DFT results

Formula  Case  Method  Remark  Result
paraguanajuatite (bismuth(III) selenide)  tantalum in an interstitial position  DD-RSH-CAM  a lower state may be missing; an unsure finite-size correction; a charge may not be stable; this method missed its lab check on levels  zero phonon line (hole capture at charge +4) 0.38 eV; relaxation energy (hole capture at charge +4) 0.24 eV
tetragonal PTO  platinum on the lead site  r2SCAN with HSE06 band edges  a charge may not be stable  zero phonon line (electron capture at charge +1) 2.79 eV; relaxation energy (electron capture at charge +1) 0.88 eV; mean phonon energy (electron capture at charge +1) 67 meV; lower bound on the Huang Rhys factor (electron capture at charge +1) 13.2; classical barrier to nonradiative capture (electron capture at charge +1) 1.04 eV; emission width at 300 K (electron capture at charge +1) 0.62 eV